formula & space group & theory & remark & mixing energy relative to ZrPt3 and SnPt3 in the Pm-3m structure [meV per atom] \\
\hline
ZrSnPt6 intermetallic & Fm-3m & TPSS & doubtful: it includes the strain energy of another functional's geometry & 30.40 \\